Computed values

Within DFT-r2SCAN, the (10-10) facet of CsIBr2 in #166 (11.1 Å film) is found to have a surface energy per unit area of 0.1 J/m^2.
Within DFT-r2SCAN, the (110) facet of Pd8AgGa2 in #12 (7.6 Å film) is found to have a surface energy per unit area of 1.6 J/m^2.
The (001) facet of Ti2Rh3 in #139 (14.9 Å film) was studied in r2SCAN+rVV10 (remark: doubtful: it includes the strain energy of another functional's geometry), where its surface energy per unit area equals 2.0 J/m^2.
Within DFT-PBEsol, the (0001) facet of TiZn3 in #194 (10.7 Å film) is found to have a surface energy per unit area of 1.6 J/m^2.
Within DFT-r2SCAN, the (010) facet of BaC2 in #15 (9.4 Å film) is found to have a surface energy per unit area of 0.7 J/m^2.
Within DFT-PBEsol, the (100) surface of IrCu in P4/nmm (10.8 Å film) is found to have a surface energy per unit area of 2.7 J/m^2.
The (100) surface of MgZn2S3 in Cmc21 (17.4 Å film) was studied in MACE-MPA-0 (machine-learned potential), where its surface energy per unit area equals 0.4 J/m^2.
Within DFT-HSE06, the (001) facet of ordered BaSe0.5Te0.5 in #59 (9.6 Å film) is found to have a surface energy per unit area of 0.5 J/m^2.
Within rev-vdW-DF2, the (110) facet of RuPd5GeSi2 in #38 (6.9 Å film) (remark: doubtful: it includes the strain energy of another functional's geometry) is found to have a surface energy per unit area of 1.8 J/m^2.
Within PET-OMAD-S (machine-learned potential), the (001) facet of Sc3Hf2N4 in #12 (20.2 Å film) is found to have a surface energy per unit area of 1.8 J/m^2.
The (010) facet of Pd3CuGa2 in #72 (6.6 Å film) was studied in DFT-r2SCAN, where its surface energy per unit area equals 1.1 J/m^2.
Within PET-OMat-S (machine-learned potential), the (100) surface of BaFeP in P4/nmm (9.5 Å film) is found to have a surface energy per unit area of 0.7 J/m^2.
Within r2SCAN+rVV10, the (100) facet of BaCrO4 in #63 (7.7 Å film) (remark: doubtful: it includes the strain energy of another functional's geometry) is found to have a surface energy per unit area of 0.3 J/m^2.
Within DFT-r2SCAN, the (0001) facet of ZrCu3 in #194 (8.4 Å film) is found to have a surface energy per unit area of 1.9 J/m^2.
Within PET-OMat-S (machine-learned potential), the (11-20) facet of IrCo3Ni2 in #156 (3.8 Å film) is found to have a surface energy per unit area of 2.5 J/m^2.
The (100) surface of HfRh2Al5 in I4/mmm (4.1 Å film) was studied in PET-MAD-S 1.6 (machine-learned potential), where its surface energy per unit area equals 2.0 J/m^2.
The (010) facet of Ba2Sr3Pd in #71 (11.9 Å film) was studied in r2SCAN+rVV10, where its surface energy per unit area equals 0.4 J/m^2.
The (001) surface of CsAuSe3 in C2/c (7.1 Å film) was studied in DFT-r2SCAN, where its surface energy per unit area equals 0.1 J/m^2.
The (010) facet of paolovite (Pd2Sn) (8.7 Å film) was studied in r2SCAN-L (remark: doubtful: it includes the strain energy of another functional's geometry), where its surface energy per unit area equals 1.1 J/m^2.
Within DFT-HSE06, the (11-20) facet of PbSnPo2 in #166 (6.9 Å film) (remark: doubtful: it includes the strain energy of another functional's geometry) is found to have a surface energy per unit area of 0.4 J/m^2.
The (110) facet of In5S7 in #12 (7.2 Å film) was studied in r2SCAN+SOC (remark: doubtful: it includes the strain energy of another functional's geometry), where its surface energy per unit area equals 0.4 J/m^2.
Within TM, the (11-20) facet of Mg2InN in #166 (8.0 Å film) (remark: doubtful: it includes the strain energy of another functional's geometry) is found to have a surface energy per unit area of 1.3 J/m^2.
Within DFT-r2SCAN, the (010) surface of RbAuSeS2 in C2/c (12.4 Å film) is found to have a surface energy per unit area of 0.1 J/m^2.
The (11-20) facet of YScCS in #186 (3.5 Å film) was studied in DFT-PBEsol, where its surface energy per unit area equals 1.3 J/m^2.